Within r2SCAN+rVV10, the reaction AlMe3 → AlMe2* + Me* (AlMe3 = trimethylaluminium) at a full inhibitor layer of aniline (bound by aniline + OH* → C6H6N* + H2O; 4.5 per nm²), less one molecule per cell, on amorphous Al2O3 with 7.2 OH per nm² (1.11 nm² cell) (remark: one patch of a glass that a learned potential made; the slab has a lower form) is found to have a shorter reacting Al–O bond distance at the saddle point of 1.85 Å, a longer active Al-O distance in the transition state of 2.43 Å, a shorter reacting C–Al bond distance at the saddle point of 1.99 Å and a longer active C-Al distance in the transition state of 2.60 Å.

Within r2SCAN+rVV10, the reaction [C2H3O2]* + AlMe2(OiPr) → Me* + [C2H3O2]AlMe(OiPr) (AlMe2(OiPr) = isopropoxodimethylaluminium) at a full inhibitor layer of acetic acid (bound by AcOH + OH* → C2H3O2* + H2O; 3.4 per nm²), less one molecule per cell, on OH-terminated amorphous SiO<sub>2</sub> (4.1 OH nm⁻²) (1.45 nm² cell) (remark: an unconfirmed saddle; one patch of a glass that a learned potential made; the slab has a lower form) is found to have an Al–O distance between the reacting atoms in the transition state of 2.94 Å, a C–Si distance between the reacting atoms in the transition state of 2.61 Å, an Al–C distance between the reacting atoms in the transition state of 2.00 Å and an O–Si distance between the reacting atoms in the transition state of 1.74 Å.